Mo(110) on NaTaO3(010) (orthorhombic perovskite structure) by r²SCAN+rVV10 -> spacing 2.35 Å
Pt (111) [Fm-3m]/B6As (10-11) [R-3m] stack, fit 2 by r²SCAN+rVV10 with HSE06 band edges (remark: this method failed a lab check: a barrier's change between two metals on one substrate) -> electron barrier 1.96 eV, hole barrier 1.43 eV
EuTi2Sb2O in P4/mmm, tetragonal by r2SCAN -> mass that the first step takes up as Al 1.6 %
I4/mmm Ca4Bi2O(001) on Pm-3m Ca3SnO(100) by r²SCAN+rVV10 with HSE06 band edges -> valence offset (film less substrate) -1.66 eV, conduction offset (film less substrate) -0.979 eV
Nb6C5 (110) [C2/m] on BaO2 (110) [I4/mmm] by r²SCAN+rVV10 -> shortest distance across 1.81 Å, interface dipole 1.21 eV
YF3 (111)/Ag (001) interface by r²SCAN+rVV10 with HSE06 band edges -> electron barrier 3.95 eV
SrSn (010) [Cmcm] on Cu (111) [Fm-3m] by r²SCAN+rVV10 -> work of separation 1.48 J/m², shortest distance across 2.68 Å, contact potential -3.00 eV
hexagonal InGaO3 (10-12) surface by r2SCAN -> surface energy 1.4 J/m2
MgCl2/MoO3 heterobilayer by r²SCAN+rVV10 -> binding energy 7.30 meV/Å², spacing 2.98 Å, interface dipole -0.00540 eV
Ru (0001) [P63/mmc]/Si2CN4 (100) [Aea2] stack by r²SCAN+rVV10 with HSE06 band edges (remark: this method failed a lab check: a barrier's change between two metals on one substrate) -> electron barrier 3.12 eV, hole barrier 2.65 eV
InP (110) [F-43m] deposited on Si2CN4 (100) [Aea2] by r²SCAN+rVV10 with HSE06 band edges -> valence offset (film less substrate) 1.12 eV, conduction offset (film less substrate) -3.27 eV
ZrNbTe4 in C2/m, monoclinic by r²SCAN+rVV10 -> volume 29 Å³/atom